pseudobrookite MgTi<sub>2</sub>O<sub>5</sub> (under +6.75% shear between [010] and [001]) was studied in GFN1-xTB (tight binding), where its calculated band gap E<sub>g</sub> equals 1.81 eV. In the lab, unstrained MgTi2O5 (Cmcm) shows a band gap of 3.6 eV (298 K).
A nanosheet of PbO was studied in HSE06 hybrid DFT, where its calculated band gap E<sub>g</sub> equals 3.36 eV.